Simulation summary

When NbO2Cl [P21/m] is calculated with r²SCAN+rVV10, the magnetic moment is 0.00 μB/atom.